Simulation summary

Within DFT-PBEsol, trigonal O6PbSrTe [No. 149] is found to have a V/N of 15 Å3/atom. Within DFT-PBEsol, orthorhombic Cd6PdPtSr2 [No. 38] is found to have a G_VRH of 18.24 GPa, a Young's modulus E in the Hill approximation of 49.40 GPa, a Poisson's ratio (Hill) of 0.354, an aggregate compressional wave velocity V_P of 3.174 km s⁻¹, a v_t (polycrystal) of 1.508 km s⁻¹ and a Debye temperature derived from elastic moduli of 175.5 K. hexagonal N5Ta4W [No. 187] was studied in SevenNet-l3i5 (machine-learned potential), where its compression modulus equals 296 GPa. hexagonal InS2Sc [No. 194] (-1.5% biaxial strain in the (0001) plane) was studied in N12, where its lowest zone-centre optic mode frequency (negative when imaginary) equals 19.00 cm⁻¹. rhombohedral CoI6Na2Sn [No. 146] was studied in hybrid DFT (HSE06) (remark: doubtful: the run may have ended in a false, metastable or unconverged electronic or spin state), where its highest spin magnetic moment among all atomic sites equals 1.904 μB. tetragonal ordered CaS0.5Se0.5 [No. 123] (+1.5% biaxial strain in the (001) plane) was studied in DFT-PBEsol, where its strain energy equals 4.408 meV/atom and its avg. in-plane stress (+ = tension) equals 1.929 GPa. tetragonal LuSbSe [No. 139] was studied in DFT (r2SCAN), where its compression modulus equals 77 GPa. Within DFT (r2SCAN), tetragonal ScZr3 [No. 123] is found to have a DOS within ~0.2 eV of E_F of 1.440 states/eV per atom, an average Fermi velocity of 2.528 10⁵ m/s, an isotropically averaged Drude plasma energy of 3.846 eV, a basal-plane Drude plasma energy ħω_p of 4.015 eV, a ħω_p,c of 3.485 eV and a bulk resistivity × MFP, directional mean of 10.74 10⁻¹⁶ Ω m². Within RS-DDH, MgO3Si post-perovskite (+2% uniaxial strain along [010]) is found to have a calculated minimum direct band gap of 8.094 eV. In the lab, unstrained MgO3Si (enstatite, Pbca) shows a band gap of 8.8 eV (300 K, normal-incidence specular reflectance). Within DFT (r2SCAN), Au2Al2S3Se [C2] (on the lattice of Ag2Al2S3Se) is found to have a lowest zone-centre optic mode frequency (negative when imaginary) of 35.75 cm⁻¹, a mean electronic dielectric constant ε_∞ of 6.438 and a static refractive index n(0) averaged over directions of 2.537. orthorhombic Al4CuIr2Pt [No. 21] was studied in DFT-PBEsol, where its V/N equals 14 Å3/atom. rhombohedral BaBrO6RbSr [No. 160] was studied in rMS-RPBEl (remark: doubtful), where its harmonic average of the effective mass of holes over crystal directions equals 2.797 m₀. Within r2SCAN+rVV10, TiZrTa2N4 [Pmm2] is found to have a DOS within ~0.2 eV of E_F of 0.342 states/eV per atom. Mg4ZnCd3Hg4 [P-43m] (on the lattice of Mg4ZnCd3In4) was studied in DFT-PBEsol, where its lowest zone-centre optic mode frequency (negative when imaginary) equals 22.37 cm⁻¹. tetragonal ordered PbS0.25Se0.5Te0.25 [No. 123] was studied in PET-MAD-S 1.6 (machine-learned potential), where its V/N equals 30 Å3/atom. 3R-MoS2 (+3% uniaxial strain along [0001]) was studied in r2SCAN+D3(BJ), where its cell length a equals 3.168 Å, its lattice constant c equals 18.95 Å, its volumetric mass density equals 4.841 g cm⁻³, its mean NN distance equals 2.402 Å, its shortest Mo–neighbor distance in the first coordination shell equals 2.401 Å and its d_max from Mo to its first coordination shell equals 2.402 Å. In experiments on unstrained MoS2 (3R, R3m), the density is 5.0098 g/cm³ (single crystal). In experiments on unstrained MoS2 (rhombohedral, R3m), a = 3.16, c = 18.45 Å. rhombohedral CdInPSe [No. 160] (-4.5% uniaxial strain along [0001]) was studied in hybrid DFT (HSE06), where its calculated bandgap energy equals 1.2 eV. Within DFT-PBEsol, cubic CuGaLaMg [No. 216] is found to have an electron-phonon resistivity at 300 K of 25 μΩ-cm. Within hybrid DFT (HSE06), TlAlPAs [P-4m2] is found to have a formation energy from the elements of -0.3 eV atom⁻¹. Within DFT-PBEsol, Na2Cu2ZrSe4 [C2/m] is found to have a formation energy from the elements of -0.9 eV atom⁻¹. Within GFN1-xTB (tight binding), rhombohedral NbS2 [No. 166] (-1.5% biaxial strain in the (0001) plane, other dimensions held) is found to have a lowest zone-centre optic mode frequency (negative when imaginary) of 172.5 cm⁻¹. Within DFT-PBEsol, BaAgZnIn [R3m] is found to have a formation energy from the elements of -0.2 eV atom⁻¹. Within SevenNet-l3i5 (machine-learned potential), rhombohedral Mg2PdSr [No. 160] (remark: without LO-TO splitting) is found to have a highest Γ-point phonon frequency of 283 cm⁻¹. rhombohedral Sb2SnZn [No. 160] was studied in DFT (r2SCAN), where its volumetric mass density equals 5.636 g cm⁻³, its mean NN distance equals 2.699 Å, its cell length a equals 4.465 Å, its lattice constant c equals 21.89 Å and its average of the 4 shortest interatomic distances from the Sb site equals 2.755 Å. Experimentally, Sb2SnZn (phase not stated) has a density of 5.67 g/cm³ (298 K, X-ray).